Computed values

| Crystal | Symmetry | Theory | Density of states within about 0.2 eV of the Fermi level [states/eV per atom] |
|---|---|---|---|
| MgCu4Al | F-43m | r2SCAN meta-GGA | 0.448 |